Calculated properties

Q: What does ωB97X-D3(BJ) give for gaseous Ru(allyl)Br(CO)2⁺ (doublet, cation of: (allyl)bromodicarbonylruthenium)?
A: The Hirshfeld spin population on the allyl ligand is 0.10, the Hirshfeld spin population on the Br atom is 0.38, the lowest CO ligand spin population (Hirshfeld) is -0.01 and the maximum Hirshfeld spin on an individual carbonyl ligand is 0.05.